{"formula": "a 4-atom Mn cluster on Ru(0001), with a full layer of H in fcc hollows", "case": "unreacted with the surface", "xc": "r2SCAN+rVV10", "remark": "this method missed its lab check; a larger cell may hold a lower, longer shape; rests on an intact structure that is metastable against reacting with the surface", "energy change on going from the flat-lying to the heaped or upright form [eV]": 1.02}
{"formula": "InGaZnO4", "sg": "P2/m, monoclinic", "case": "W(In)-Sn(In) pair, with cation order, pair on In (6×O, ⟨d⟩ = 2.19 Å) and In (6×O, ⟨d⟩ = 2.19 Å), m = 1 μB (q = +3), 2 μB (q = +2), metastable structure for q = +3", "xc": "r2SCAN", "remark": "the pair isn't bound at some charges; from an extrapolated curve; such values missed their lab check", "reorganisation energy λ for q = +2, starting at the q = +3 equilibrium geometry [eV]": 0.80, "S (q = +2, from the q = +3 geometry)": 20}
{"formula": "RuTi", "sg": "Pm-3m, cubic", "case": "In diffusing by the vacancy mechanism, on the Ti sublattice, in a pair with one Ti vacancy", "xc": "optB86b-vdW on r2SCAN geometries", "remark": "the same calculation in r2SCAN missed its lab check; an upper bound", "Ea for diffusion at constant cv [eV]": 2.68}
{"formula": "one NO molecule on free-standing monolayer 1H-MoS2 with a vacancy of one Mo and all its six S neighbours", "xc": "r2SCAN+rVV10", "remark": "r2SCAN+rVV10 missed its lab check on the few such cases measured; the molecule can also react with the sheet", "energy of physisorption (negative if energetically favourable) [eV]": -0.152}
{"formula": "reaction Ni(CH2CHCH2)(Cp)* → Ni(CH2CHCH2)* + (Cp)* on Si-terminated NiSi2(111) precovered with 5.2 CH2CHCH2 per nm²", "case": "simulation cell of 1.15 nm² in the surface plane", "xc": "optB88-vdW//rev-vdW-DF2", "remark": "the same calculation in rev-vdW-DF2 missed its lab check on clean surfaces' barriers; counts from the reactant's rearranged layer; the top may be too high, as its layer is in a higher form than the reactant's; the search may have missed a lower arrangement of the layer; a lower path may have been missed; only an estimate, as no saddle converged", "transition-state energy referenced to the vapor-phase reactant [eV]": 3.42}
{"formula": "Ge", "case": "F(i)-Va(Ge) pair, at the measured lattice, charge -1, spin 1, about Cs symmetry, nucleus: Ge with 3 Ge at 2.45 to 2.50 Å and 1 F at 2.74 Å, with the most spin, mean of 2 alike", "xc": "DD-PBE0 on HSE06 geometries", "remark": "the ground state is unsure; probably depends on the cell's size", "spin density integrated over the atom's Voronoi cell [electrons]": 0.267}
{"formula": "bare monoclinic ZrO2(-111) substrate", "case": "ordered monolayer of the alcohol C4H10O (R-OH → RO* + H*, R = butyl, H* on a surface anion), packing density 2.25 molecules/nm², 1 per supercell", "xc": "rev-vdW-DF2", "remark": "this kind of calculation missed its lab check; such changes were mostly too negative", "vacuum level shift ΔE_vac on coating, excluding band bending [eV]": -0.81}
{"formula": "amorphous AlOF", "case": "ligand transfer F* + AlCl(CH3)2 → Cl* + AlF(CH3)2, which hands Cl to a top Al atom (originally bonded to 4 F and 2 O), 1.39 nm² cell", "xc": "ωB97M-V//r2SCAN+rVV10", "remark": "not checked against measurements; one site of one small amorphous model; the starting site has a lower form", "energy of the deepest minimum found relative to the separated reactants [eV]": -2.16, "ΔE from the most strongly bound state found to the isolated products [eV]": 2.37}
{"formula": "cleavage of the Ti–O bond of the titanium silicate cluster model TiF3-OSi(OH)3 by OH⁻ in water", "case": "microsolvated by 3 additional H2O, c(etchant) = 1 mol/L, bond hydrolysis", "xc": "LC-ωPBE-D3(BJ)/SMD//B3LYP-D4", "remark": "this method missed its lab check; the change with temperature is unreliable; the metal has fewer neighbors than in many solids, so may react far more easily than its film; the metal may hold too few waters; ωB97M-V's barriers on metals are below measured ones; forms with a further bridge, which can be much lower, were left out", "log10 of the reaction rate per bond in 1/s from the Eyring equation at 80 °C with 1 M etchant": 9.9}
{"formula": "interstitial H in amorphous In-Sn-Zn oxide (In:Sn:Zn = 3:1:2)", "case": "mean over samples", "xc": "DD-PBE0", "remark": "a learned potential made the glass; not checked against measurements; some of its traps are shallow in r2SCAN, and may ionise in a larger cell", "E_CBM − ε(+1/-1), each charge state in its own ground-state site [eV]": -0.45}
{"formula": "MgO", "case": "Tc(Mg) center, charge 0, spin 1/2, about D4h symmetry, nucleus: Tc with 6 O at 2.15 to 2.21 Å, part of the defect and with the most spin", "xc": "PBEsol on HSE06 geometries", "spin density integrated over the atom's Voronoi cell [electrons]": 0.792}
{"formula": "H transfer to the surface (Si3H8* → SiH3SiHSiH3* + H*) on the Si-terminated NbSi2(10-12) slab with a preadsorbed I layer of 5.2 atoms nm⁻²", "case": "simulation cell of 1.53 nm² in the surface plane", "xc": "rev-vdW-DF2", "remark": "this method missed its lab check on clean surfaces' barriers; the surface itself rearranges; the layer rearranges into a higher form than its reference, and a lower one may exist", "reverse reaction barrier with respect to separately adsorbed products [eV]": 0.84}
{"formula": "CH3CH2O adsorbed on Mo(110) with a precoverage of 3.6 PF3 nm⁻²", "case": "simulation cell of 1.12 nm² in the surface plane", "xc": "rev-vdW-DF2", "remark": "this method missed its lab check on clean surfaces", "E_f [CH4(g)/H2O(g)/H2(g) reference] [eV]": -0.29, "change in adsorption energy relative to the clean surface (positive = weaker binding) [eV]": -0.13}
{"formula": "LaCl3(10-10)", "case": "reaction La* + N2H4(g) → La(N2H4)* at a top La atom (originally bonded to 8 Cl), lateral cell area of 1.96 nm²", "xc": "r2SCAN+rVV10", "remark": "not checked against measurements", "reaction energy for uptake of the ligand [eV]": -1.28}
{"formula": "Al2O3", "sg": "R-3c, rhombohedral", "case": "cleavage fracture on a (01-12) plane decorated with Sc_Al substitutional defects, corundum-type structure, 2.05 Sc per nm² or 1 per 2 primitive cells of the plane, neutral cell, cut between atomic planes 1.35 Å apart, with O outermost on both sides, with Sc on the relaxed surface after cleaving", "xc": "r2SCAN", "remark": "may depend on the slab's thickness; may be a surface state", "ionization potential (IP) of the highest occupied state for the Sc-decorated surface [eV]": 5.67}
{"formula": "sublimation 1/2 Sr2(C9H19N4)4(s) → SrC18H38N8(g) (C9H19N4 has SMILES CC(=CC(C)=NN(C)C)[N-]N(C)C)", "case": "crystal of discrete molecules packed in P21/c, 2 f.u. in the primitive cell", "xc": "rev-vdW-DF2", "remark": "this method missed its lab check on differences between like compounds; this functional's sublimation energies depend on the pseudopotentials", "electronic sublimation energy (no vibrational corrections) [kJ mol⁻¹]": 162.9, "heat of sublimation at 298 K (approximated as static energy − 2RT) [kJ mol⁻¹]": 157.9}
{"formula": "reaction SnCl3(NCO)(g) + e⁻ → SnCl3(g) + NCO⁻(g)", "xc": "CCSD(T)//ωB97X-D3(BJ)", "remark": "not checked against measurements", "thermochemical threshold at 0 K [eV]": 0.02}
{"formula": "monoclinic Ga2O3", "case": "Va(O)-N(O) pair, 4-fold Ga-coordinated O site (mean distance 2.01 Å) and 4-fold Ga-coordinated O site (mean distance 2.01 Å), total magnetic moment 1 μB for q = +2 and 0 μB for q = +1, metastable configuration for q = +2", "xc": "r2SCAN", "generalized coordinate change ΔQ, charge states +2/+1 [amu^½ Å]": 2.95, "largest atom displacement on changing charge state, +2/+1 [Å]": 0.28}
{"formula": "an O vacancy with added H and F near the interface of SiO2 on the polar faces of 4H-SiC", "case": "0.9 Å into the amorphous SiO2 from interface 1, the Si face, (0001), of 4H-SiC against SiO2", "xc": "r2SCAN", "remark": "one site in one model; not checked against measurements", "binding energy (positive if bound) relative to free H and F atoms, charge +2 before and after [eV]": 8.91, "binding energy (positive if bound) relative to free H and F atoms, charge +1 before and after [eV]": 7.35, "binding energy (positive if bound) relative to a free H atom and a free F atom (Fermi level at the VBM of 4H-SiC) [eV]": 8.65}
{"formula": "a-HfO2 (6.7 OH/nm²)", "case": "Hf atom (in C7H11HfN; bonded to N and 5 C, and to 3 O of the surface) of the adsorbed product of the step O-H* + O-Hf(C5H5)(NMe2)2* → (O)2Hf(C5H5)(NMe2)* + HNMe2 (earlier: HfCp(NMe2)3 binds at O-H and loses NMe2 as HNMe2), surface coverage 0.84 nm⁻²", "xc": "r2SCAN+rVV10", "remark": "one small patch, and a learned potential made the glass; the product may have lower forms", "Hf-N bond distance [Å]": 2.31, "smallest bonded Hf–C distance [Å]": 2.50, "length of the longest hafnium–carbon bond [Å]": 2.55, "d_min(Hf_ads–O_surf) [Å]": 1.92, "d_max(Hf–O) to the surface [Å]": 2.15, "Δz above the uppermost heavy atom of the adsorbate-free surface [Å]": -0.4}
{"formula": "cubic Sc2O3", "sg": "Ia-3", "case": "Mg on Sc's site next to a vacancy of O, in its lowest form at each charge", "xc": "DD-r2SCAN", "remark": "its two charges lie on unlike sites or axes; not checked against measurements", "trap level Et − Ev (+/0) [eV]": 4.39, "pressure dependence of the (+1/0) level above EV, d(ET − EV)/dP [meV/GPa]": -7, "pressure coefficient of the (+1/0) transition level relative to the conduction band, as depth below the CBM [meV/GPa]": 15}
{"formula": "non-crystalline In2O3", "case": "O atom (neighbours In at 2.10 Å (which has 5 O), In at 2.26 Å (6 O), In at 2.27 Å (6 O), In at 2.35 Å (6 O)), pristine, quenched model 7, 1 eV broadening, energies calibrated against the measured ZnO peak", "xc": "LAK with a full core hole on r2SCAN geometries", "remark": "not checked against measurements; a learned potential made the glass", "σ_peak (O K-edge absorption, 1st of 2 peaks) [Mb]": 1.14, "X-ray absorption cross-section σ at the 2nd of 2 O K-edge peaks [Mb]": 0.81}
{"formula": "silanol-terminated SiO2 (α-cristobalite, (101) face) with 4.9 single ≡Si–OH sites per nm²", "case": "B atom (bonded to 3 I, and to O of the surface) of intact adsorbed BI3, surface coverage 0.61 nm⁻²", "xc": "r2SCAN+rVV10", "smallest bonded B–I distance [Å]": 2.22, "length of the longest boron–iodine bond [Å]": 2.27, "adsorbate–surface B–O bond length [Å]": 1.52, "Δz above the uppermost heavy atom of the adsorbate-free surface [Å]": 1.4}
{"formula": "GaN", "case": "Va(N)-Zn(Ga) pair, overall spin moment 1 μB when the defect charge is +1, 0 μB when it is 0", "xc": "r2SCAN", "remark": "one charge is never the lowest (negative U); from an extrapolated curve; such values missed their lab check", "reorganisation energy λ for q = +1, starting at the q = 0 equilibrium geometry [eV]": 0.72, "S (q = +1, from the q = 0 geometry)": 30}